1. α-quartz SiO2 (P3221), vacancy of O next to a vacancy of Si, charge -1, spin 1/2, about C1 symmetry: HSE06 hybrid DFT total spin-up minus spin-down population of the O atoms 0.99 electrons, total spin-up minus spin-down population of the Si atoms 0.01 electrons
2. MoF4* on Si-terminated t-MoSi2(112): optB88-vdW//rev-vdW-DF2 (remark: the same calculation in rev-vdW-DF2 missed its lab check on binding energies; some starts fell apart, so it may be short-lived) ΔG_ads (harmonic approximation, 200 °C, 10 Pa) -1.55 eV, ΔG_ads (harmonic approximation, 300 °C, 10 Pa) -1.26 eV, ΔG_ads (harmonic approximation, 400 °C, 10 Pa) -0.97 eV
3. amorphous In-Ga oxide (In:Ga = 1:2), O atom (neighbours Ga at 1.91 Å (which has 4 O), In at 2.18 Å (5 O), In at 2.27 Å (6 O), In at 2.42 Å (4 O); 3.4 Å from the defect) at an O vacancy (charge +1; the missing O was bonded to 1 In and 2 Ga; nearest metals In at 2.1 Å, Ga at 2.3 Å, Ga at 2.4 Å, In at 3.1 Å and Ga at 3.5 Å): HSE06 on r2SCAN geometries (remark: a learned potential made the glass; this form is never the stable one in HSE06) s-orbital spin population in the atom's PAW sphere 0.008 electrons, α minus β p-electron population in the atom's PAW sphere 0.052 electrons
4. t-phase HfO2 (P42/nmc) with 18.8% Y (cation-site basis) and 4.69% compensating O vacancies (O-site basis), σ = 0, single SQS configuration, Hf26Y6O61: r2SCAN+rVV10 (remark: the tetragonal cell is distorted, and is tetragonal only on average; nearer to cubic than to tetragonal) mean Born charge of yttrium 3.94 e, mean Born charge of hafnium 5.19 e, mean Born charge of oxygen -2.60 e
5. conversion of adsorbed CH3C(C)CH and adsorbed oxygen into adsorbed CH2C(C)CH and adsorbed OH on Ru(10-15): non-spin-polarized r2SCAN+rVV10//rev-vdW-DF2 in VASP (remark: the same calculation in rev-vdW-DF2 missed its lab check; these minima needn't be the lowest) ΔE‡_fwd relative to the local minimum adjoining the TS on the reactant side 1.040 eV, intrinsic reverse barrier from the local minimum adjoining the transition state on the product side 0.399 eV
6. Pca2₁ ZrO2 with 25% Ce on the cation sites, σ = 0, single SQS configuration, Zr24Ce8O64: r2SCAN+rVV10 (remark: the polar phase is strongly distorted) effective coordination number of Ce 6.9, average first-shell bond length of Ce 2.284 Å, effective coordination number of Zr 6.6, average first-shell bond length of Zr 2.153 Å, effective coordination number of O 3.3, average first-shell bond length of O 2.177 Å
7. gallium nitride (GaN) (P63mc, #186), ordered alloy with aluminum at a site fraction x = 1/2 on the gallium sublattice, wurtzite phase, neutral GaAlN2 cell with P3m1 symmetry, Al ordered in complete (0001) layers, under uniaxial tensile stress along [0001]: r2SCAN meta-GGA true stress in tension at 1% strain 3.65 GPa, true stress in tension at 2.5% strain 9.24 GPa, true stress in tension at 5% strain 18.2 GPa, true stress in tension at 7.5% strain 26.3 GPa, true stress in tension at 10% strain 32.9 GPa, true stress in tension at 12.5% strain 37.2 GPa
8. a-Si4O5N2, one Xe atom, at one cell's bottleneck, in a ring of 6 Si, 3 N and 3 O atoms, centred 1.94 Å from the nearest atom of the undisturbed glass, closest contact Xe to Si 2.79 Å, at the transition state: r2SCAN+rVV10 (remark: a learned potential made the glass) highest harmonic vibrational wavenumber of the guest in the rigid glass 180 cm^-1, 2nd largest harmonic wavenumber of the guest species with the host immobilized 170 cm^-1
9. aqueous protolysis reaction [Ru(NH3)4(H2O)2]³⁺ ⇄ [Ru(NH3)4(OH)(H2O)]²⁺ + H⁺: r2SCAN-D4/SMD//B3LYP-D4 with 12 explicit outer waters (remark: the same calculation in ωB97M-V/SMD missed its lab check; the method's mean absolute error on like measurements is 2.6 log units) acid dissociation constant (pKa) at 25 °C 1.2
10. 4H-SiC (P63mc), O on C's site next to a vacancy of Si, on the hexagonal site of C and the quasi-cubic site of Si, net spin 1 μB at charge +1 and 2 μB at charge 0: HISS (remark: may be a broken-symmetry spin state; such values missed their lab check) vertical photoluminescence energy for electron capture at charge +1 1.86 eV, Franck-Condon photoionization energy for electron release from charge 0 2.54 eV, classical (Franck-Condon) emission energy for radiative hole capture at charge 0 1.14 eV, E_abs for hole photoemission to the valence band from q = +1 (vertical) 1.83 eV
11. reaction AlH(Me-amd)* → AlH* + Me-amd* on Al-terminated θ-CuAl2(001), Me-amd: N,N'-dimethylacetamidinate: rev-vdW-DF2 Al-N bond length in the transition state (breaking bond) 2.80 Å, TS imaginary mode frequency with a frozen slab (absolute value) 61 cm^-1, net Bader charge of the adsorbate at the transition state -0.90 e, E_ZPE(TS) − E_ZPE(IS) -0.01 eV
12. Si(001)-(2×1):H with one Ga atom in the nearest like top-layer position not directly bonded to the reaction site, which is itself not part of the H coverage, reaction Si2H6(g) → SiH3* + SiH3* (dissociative adsorption) at the two atoms of one dimer (bare Si and bare Si), Ga without H, 2.36 nm² supercell: RPBE//r2SCAN+rVV10 (remark: r2SCAN+rVV10 missed its lab check on barriers) E_a from the adsorbed state 0.46 eV, ΔE‡ measured from the infinitely separated reactants 0.63 eV, reverse activation barrier E_a(rev) 2.54 eV, energetic span δE, max(E_j − E_i) with state j after state i 0.63 eV
13. amorphous InGaZnO4 of low density (4.75 g/cm³), Ga atom (bonded to 4 O; 3.59 Å from the defect) at interstitial H (charge -1; as a hydroxyl; nearest metals Zn at 2.5 Å, In at 2.8 Å, Ga at 2.9 Å, In at 2.9 Å and Ga at 3.5 Å): LAK on r2SCAN geometries (remark: such values missed their lab check; a learned potential made the glass; it may ionize in a larger cell; metals trap two of the electrons, and in HSE06 such forms are almost never as stable as charge +1; includes a lasting rearrangement of the glass) ⁷¹Ga QCC (C_Q) 12.7 MHz
14. CNH2/NiSi(111) with mixed Ni/Si termination: rev-vdW-DF2 net charge of the adsorbed species by Bader analysis -1.68 e, adsorbate-induced work function change, one adsorbate per 1.16 nm² -0.60 eV, top harmonic vibrational frequency of the adsorbed species 3351 cm^-1
15. gas-phase bond fission of BiOF yielding BiO + F: CCSD(T)//ωB97X-D3(BJ) (remark: not checked against measurements) bond cleavage energy at 0 K 3.94 eV
16. gas-phase dissociative electron attachment e⁻ + TeMeCl → TeMe⁻ + Cl: B2GP-PLYP-D3(BJ)//ωB97X-D3(BJ) (remark: not checked against measurements) 0 K thermochemical limit for the reaction 0.95 eV
17. gas-phase dissociation InMe2(OH) → InMe2 + OH: CCSD(T)//ωB97X-D3(BJ) (remark: not checked against measurements) bond cleavage energy at 0 K 4.05 eV
18. amorphous Ga2O3, O atom (bonded to 3 Ga; 3.53 Å from the defect) at an O vacancy (charge +2; the missing O was bonded to 4 Ga; nearest metals Ga at 1.9 Å, Ga at 2.1 Å, Ga at 2.4 Å, Ga at 2.6 Å and Ga at 3.1 Å): r2SCAN meta-GGA (remark: not checked against measurements; a learned potential made the glass; without the cell's charged background, about 0.2 eV higher per unit of positive charge; with the core hole its sign may differ) initial-state chemical shift of the O 1s binding energy from its mean in the defect-free film 0.47 eV, initial-state O 1s core-level shift (CLS) from the same atom's binding energy in the pristine structure 0.38 eV
19. O vacancy with one H inside, in amorphous GaZnO (cation ratio Ga:Zn = 1:2), +1 charge state, H–Ga and H–Zn bond lengths 1.65 and 1.85 Å, shortest H···O distance 2.84 Å: r2SCAN meta-GGA (remark: a learned potential made the glass; this method's wavenumbers just missed their lab check) highest H vibrational frequency in the harmonic approximation 1550 cm^-1, net charge on H by Bader partitioning -0.46 e
20. HfWSi (Pnma), r2SCAN structure, axes b < a < c: r2SCAN with spin–orbit coupling ballistic-limit conductance per cross-sectional area, current crossing the (111) plane 0.266 ×10¹⁵ S/m²
21. gas-phase reaction BiH2Et → BiH2 + Et: a collision-limit estimate on ωB97M(2)//PBE0-D3(BJ) (remark: not checked against measurements) upper-bound log10 k(p→∞) at 200 °C, with k in s⁻¹ -2.7, upper-bound log10 k(p→∞) at 300 °C, with k in s⁻¹ 1.0, upper-bound log10 k(p→∞) at 400 °C, with k in s⁻¹ 3.6
22. amorphous TiO2 with 4.1 OH per nm², reaction AcOH → OAc* + H* (by O-H scission; AcOH = acetic acid), 1.46 nm² cell: r2SCAN+rVV10 (remark: one patch of a glass that a learned potential made) final-state (FS) bond length of the new H–O bond 0.98 Å, final-state (FS) bond length of the new O–Ti bond 2.16 Å
23. isolated system of one neutral cobalt atom and one neutral cadmium atom, head-on impact, CM-frame energies, lowest electronic state obtained: scalar-relativistic CCSD(T) (remark: not checked against measurements) r_min at 1 eV 2.153 Å, r_min at 3 eV 1.916 Å, r_min at 10 eV 1.639 Å, r_min at 100 eV 1.090 Å, r_min at 300 eV 0.838 Å
24. fcc Rh(100) under a thin melt-quenched Al2O3 layer, layer of 52 atoms per nm², mean of 2 samples, 116 Å² surface cell: PBEsol + Boltzmann transport (remark: the same calculation in r2SCAN missed its lab check; a learned potential made the layer) 1 − p, with p the Fuchs specularity parameter (0 for specular reflection) 0.683, thickness-normalised excess resistivity Δρ·d for one surface of a thick film 4.58 μΩ cm nm
25. wurtzite GaN with In on 8.33% of the cation sites, (0001) film at +2% biaxial strain, one quasi-random Ga44In4N48 cell, single domain: DFT-LDA (remark: not checked against measurements) elastic stiffness constant C11 316 GPa, elastic stiffness constant C12 106 GPa, elastic stiffness constant C13 92 GPa, elastic stiffness constant C33 347 GPa, elastic stiffness constant C44 93 GPa
26. clean Cu(111) surface, reaction [C5H7O2]* + HfI4 → I* + [C5H7O2]HfI3* at a full inhibitor layer of acetylacetone (enol) (bound by Hacac → C5H7O2* + ½ H2; 2.7 per nm²), 1.48 nm² supercell, gas pressure 10 Pa: transition-state theory on rev-vdW-DF2//r2SCAN+rVV10 (remark: not checked against measurements; a product has no bond to the surface, and might desorb; from a constrained structure, not a true saddle; the top may be a constrained point on the way into the layer; with estimated vibrations) log10 of the rate constant of the reverse reaction in s⁻¹ at 250 °C -14.5
27. the gas-phase dissociation HfI4 → HfI3 + I: B2GP-PLYP-D3(BJ)//ωB97X-D3(BJ) (remark: not checked against measurements) bond cleavage energy at 0 K 3.90 eV
28. zinc blende aluminum phosphide, Na dopant on an Al site, charge state -2, free-carrier scattering neglected, defect concentration 1 × 10²⁰ cm⁻³: PBEsol (partly with r2SCAN force constants) + T-matrix and Boltzmann transport (remark: the same calculation in r2SCAN missed its lab check on dopants that give free carriers; the defect's scattering is probably a little low) average phonon-defect relaxation rate 1/τ at 1 THz, force-constant change only 0.51 ns⁻¹, average phonon-defect relaxation rate 1/τ at 1.5 THz, force-constant change only 5.1 ns⁻¹, average phonon-defect relaxation rate 1/τ at 2 THz, force-constant change only 310 ns⁻¹, average phonon-defect relaxation rate 1/τ at 3 THz, force-constant change only 100 ns⁻¹, average phonon-defect relaxation rate 1/τ at 4 THz, force-constant change only 99 ns⁻¹, average phonon-defect relaxation rate 1/τ at 6 THz, force-constant change only 83 ns⁻¹
29. gaseous C2H, name: ethynyl radical: B2GP-PLYP-D3(BJ)//ωB97X-D3(BJ) adiabatic ionization energy 11.49 eV, EA (adiabatic) 3.04 eV
30. ordered Sc0.125Al0.875N (Cm, #8), interstitial W atom, alloy with ordered site occupancies: r2SCAN meta-GGA (remark: this charge state isn't settled) r_min(W–N), charge state q = +2 2.14 Å
31. 4-layer stack of GaSe in AbbA BccB CaaC AbbA stacking, stacking listed bottom to top, anions in uppercase: DFT-LDA (remark: not checked against measurements) change in average atomic-site electrostatic potential from layer 1 to layer 2 (numbered from the bottom up) -21.2 mV, change in average atomic-site electrostatic potential from layer 2 to layer 3 (numbered from the bottom up) -30.2 mV, change in average atomic-site electrostatic potential from layer 3 to layer 4 (numbered from the bottom up) -41.1 mV
32. gaseous ZrHF3, name: trifluorohydridozirconium: CCSD(T)//ωB97X-D3(BJ) (remark: not checked against measurements) VIE 11.71 eV, adiabatic ionization energy 10.78 eV, EA (adiabatic) 0.51 eV, vertical electron detachment energy of the anion 1.44 eV